{"compound": "Lu₂MnCo₅B₂", "space_group": "P4/mbm", "method": "DFT-r2SCAN", "atomic volume [Å³ per atom]": 11.9}
{"compound": "Ti3B2O", "space_group": "Cmmm", "method": "DFT-r2SCAN", "calculated Eg [eV]": 0.00}
{"compound": "CaGaTaO₅", "space_group": "C2/c", "method": "DFT-HSE06", "remark": "without LO-TO splitting", "highest optical phonon frequency at Γ [cm⁻¹]": 921}
{"compound": "Sn2GeO6", "space_group": "P21/c", "method": "DFT-HSE06", "calculated lowest direct bandgap [eV]": 3.02, "calculated band gap including spin-orbit coupling [eV]": 3.03, "calculated density [g/cm3]": 6.78, "E_compound − E_competing phases [meV/atom]": 34}
{"compound": "(112) Y₃AlO₆ surface", "space_group": "P2₁/c", "method": "DFT-r2SCAN", "electron affinity (semilocal DFT) [eV]": 1.11, "semilocal IP [eV]": 6.52}
{"compound": "Ti₂TcPd₅", "space_group": "Pmmm", "method": "DFT-r2SCAN", "bulk modulus B [GPa]": 201}
{"compound": "Sr₂LaO₃", "space_group": "I4/mmm", "method": "r²SCAN+rVV10", "bulk modulus B [GPa]": 110}
{"compound": "Hf₂Au₂H", "space_group": "P4̄m2", "method": "DFT-r2SCAN", "atomic volume [Å³ per atom]": 15.8}
{"compound": "InTaS2", "space_group": "P-6m2", "method": "r²SCAN+rVV10", "atomic volume [Å³ per atom]": 19.9}
{"compound": "Y₂(CN₂)NCl", "space_group": "Cmmm", "method": "DFT-r2SCAN", "calculated density [g/cm3]": 4.05, "E_compound − E_competing phases [meV/atom]": -15, "cohesive energy [eV per atom]": 6.08}
{"compound": "GaGe₁₁F₂₄", "space_group": "P1", "method": "r²SCAN+D4", "atomic volume [Å³ per atom]": 15.9}
{"compound": "MgZn₅Ti₁₂O₃₀", "space_group": "Pm", "method": "DFT-r2SCAN", "net spin moment [μB per atom]": 0.00}